DFT results

With HSE06, we obtain for a neutral vacant Ir site in IrV₆Ge (Pm3̄) (32-atom simulation cell, with respect to the elemental phases) (remark: doubtful: it includes the strain energy of another functional's geometry) a defect formation enthalpy ΔHf of 5.9 eV. With r2SCAN, we obtain for a (111) slab of In₈ZnAg₃ (Pm3̄m) (film 3.8 angstroms in thickness) a calculated energy band gap of 0.0 eV. Calculations on Mo₂Si₅C₇ (R3m) with GFN1-xTB (tight binding) yield a DOS within ~0.4 eV of EF of 0.291 states/eV per atom. With PBEsol, we obtain for Mg₄Ca₃Ge₄ (C2/m) a DOS within ~0.4 eV of EF of 0.181 states/eV per atom.